DFT results

GGA-PBEsol run on MgCd2Zn3Te6 (space group Cm) finished: V/N = 31 Å3/atom